r2SCAN meta-GGA predicts that the (10-10) surface of TaCr2 (space group P63/mmc) (ending in half a plane of Cr over 2 Cr and Ta2Cr) has a mean in-plane tensile surface stress of 2.5 N/m.
r2SCAN meta-GGA predicts that an IrGa3(111) slab (space group #136) (outermost layer Ga, subsurface half a layer of Ga and 2 Ga) has a mean in-plane tensile surface stress of 2.3 N/m.
r2SCAN meta-GGA predicts that the (010) surface of NiSb2 (space group Pnnm) (ending in Sb over Ni) has a mean in-plane tensile surface stress of 0.4 N/m.
r2SCAN+rVV10 predicts that a CaSnP(110) slab (space group #129) (outermost layer CaSnP, subsurface CaSnP) has a mean in-plane tensile surface stress of 0.8 N/m.
r2SCAN+rVV10 predicts that an InGaBi2(101) slab (space group #122) (outermost layer half a layer of Bi, subsurface In) has a mean in-plane tensile surface stress of 0.9 N/m.
r2SCAN meta-GGA predicts that the (101) surface of Pr5Tl3 (space group I4/mcm) (ending in Pr over Tl) has a mean in-plane tensile surface stress of 0.1 N/m.
r2SCAN meta-GGA gives an antiperovskite Sc3InC(111) slab (space group #221) (outermost layer half a layer of C, subsurface Sc3In) a mean in-plane tensile surface stress of -0.2 N/m.
r2SCAN meta-GGA gives a C14 ErMg2(10-11) slab (outermost layer half a layer of Mg, subsurface 2 Mg) a mean in-plane tensile surface stress of 0.6 N/m.
r2SCAN meta-GGA predicts that a TaNbMn2(100) slab (space group #123) (outermost layer half a layer of Mn, subsurface TaNb) has a mean in-plane tensile surface stress of 2.4 N/m.
r2SCAN meta-GGA predicts that a calcium zinc oxysulfide(11-20) slab (space group #186) (outermost layer CaZnOS, subsurface CaZnOS) has a mean in-plane tensile surface stress of -0.1 N/m.
r2SCAN+rVV10 predicts that a hexagonal GST-225(10-10) slab (outermost layer Te (out of SbTe2), subsurface SbTe (out of SbTe2) and Ge2Te) has a mean in-plane tensile surface stress of 0.7 N/m.
r2SCAN meta-GGA predicts that a Ba4Au3Si20(110) slab (space group #223) (outermost layer half a layer of BaAu, subsurface Si) has a mean in-plane tensile surface stress of -0.3 N/m.
r2SCAN meta-GGA gives a TbRh2B2C(112) slab (space group #139) (outermost layer B, subsurface TbRh2C) a mean in-plane tensile surface stress of 1.3 N/m.
r2SCAN meta-GGA predicts that the (101) surface of ZnCoPdO4 (space group Imma) (ending in half a plane of Co over Zn) has a mean in-plane tensile surface stress of -1.7 N/m.
r2SCAN meta-GGA gives a Sr2RhIrO6(010) slab (space group #12) (outermost layer Sr2RhIrO6, subsurface Sr2RhIrO6) a mean in-plane tensile surface stress of -0.4 N/m.
r2SCAN meta-GGA predicts that the (010) surface of RhGa3 (space group Cmcm) (ending in Ga over 2 Ga) has a mean in-plane tensile surface stress of 0.2 N/m.
r2SCAN+rVV10 predicts that the (01-11) surface of Mg3Sb2 (space group P-3m1) (ending in Sb over Mg) has a mean in-plane tensile surface stress of -0.2 N/m.
r2SCAN+rVV10 predicts that a LiEuSb(001) slab (space group #62) (outermost layer Eu, subsurface Sb) has a mean in-plane tensile surface stress of 0.2 N/m.
r2SCAN meta-GGA predicts that the (110) surface of La5Bi2O12 (space group C2/m) (ending in half a plane of LaO2 over 2 O) has a mean in-plane tensile surface stress of 0.4 N/m.
r2SCAN+rVV10 predicts that an In2SbAs(110) slab (space group #122) (outermost layer In, subsurface SbAs) has a mean in-plane tensile surface stress of 0.6 N/m.
r2SCAN meta-GGA gives a ZrV2Ga4(101) slab (space group #139) (outermost layer 2 Ga, subsurface V) a mean in-plane tensile surface stress of 1.9 N/m.
r2SCAN meta-GGA gives a MnCo(111) slab (space group #221) (outermost layer half a layer of Co, subsurface Mn) a mean in-plane tensile surface stress of -0.3 N/m.
r2SCAN+rVV10 gives the (001) surface of BiInS3 (space group Pnma) (ending in S over Bi) a mean in-plane tensile surface stress of 0.2 N/m.
r2SCAN meta-GGA gives a Co6Al5Si(010) slab (space group #65) (outermost layer Co2Al2, subsurface Co2AlSi) a mean in-plane tensile surface stress of 2.8 N/m.